Crystal  Case  Method  Remark  Result
saddle-point configuration for an inward F hop at the (Al,Co)-terminated CoAl(110) surface  F coverage 4.4 nm⁻² (3 per cell), least strongly bound atom between its lowest-energy surface and subsurface (depth ≤ 2.15 Å) sites, others stay on the surface  rev-vdW-DF2  -  largest displacement of a host atom (in the cell, from all its F atoms together) 0.68 Å; strain energy of the host lattice (in the cell, from all its F atoms together) 1.85 eV
O at a subsurface interstitial site of W(110)  3 O adatoms per cell (5.3 nm⁻²), the most weakly bound one moved to its preferred site between 2.15 and 4.3 Å deep while the rest remain adsorbed  rev-vdW-DF2  not fully relaxed  largest displacement of a host atom (in the cell, from all its O atoms together) 0.33 Å; strain energy of the host lattice (in the cell, from all its O atoms together) 1.88 eV